Simulation summary

Within DFT-r2SCAN, Y3Mg2VS8 [R-3m] (remark: without LO-TO splitting) is found to have a highest phonon wavenumber at q = 0 (without LO–TO splitting) of 366 1/cm.
Within r2SCAN+rVV10, RhF4 (rhodium tetrafluoride) [P21/c] (remark: without LO-TO splitting) is found to have a highest phonon wavenumber at q = 0 (without LO–TO splitting) of 687 1/cm.
Within DFT-r2SCAN, MgZrTeO6 [P-31c] (remark: without LO-TO splitting) is found to have a highest phonon wavenumber at q = 0 (without LO–TO splitting) of 695 1/cm.
Sc6TeO12 [R-3] was studied in DFT-r2SCAN (remark: without LO-TO splitting), where its highest phonon wavenumber at q = 0 (without LO–TO splitting) equals 756 1/cm.
Ba3Lu4O9 [R32] was studied in DFT-r2SCAN (remark: without LO-TO splitting), where its highest phonon wavenumber at q = 0 (without LO–TO splitting) equals 690 1/cm.
Ca4PNSe [Cmcm] was studied in DFT-r2SCAN (remark: has imaginary modes; without LO-TO splitting), where its highest phonon wavenumber at q = 0 (without LO–TO splitting) equals 533 1/cm.
Within r2SCAN+rVV10, PtSnSe4 [P2/m] (remark: without LO-TO splitting) is found to have a highest phonon wavenumber at q = 0 (without LO–TO splitting) of 234 1/cm.
MnF3 [Pbam] was studied in r2SCAN+U (remark: has imaginary modes; without LO-TO splitting), where its highest phonon wavenumber at q = 0 (without LO–TO splitting) equals 592 1/cm.